Calculated properties

COOH adspecies on the Al termination of NiAl(100)
functional: r²SCAN+rVV10//rev-vdW-DF2
remark: the same calculation in rev-vdW-DF2 missed its lab check
formation energy (against H2O(g), CH4(g) and H2(g)): 0.47 eV

SiH3SiH2 adsorbed on Ni/Si-terminated NiSi(111) precovered with 1.3 iPr-amd per nm², 1.54 nm² cell, iPr-amd: N,N'-diisopropylacetamidinate
functional: rev-vdW-DF2
remark: this method missed its lab check on clean surfaces
formation energy (against SiH4(g) and H2(g)): -1.06 eV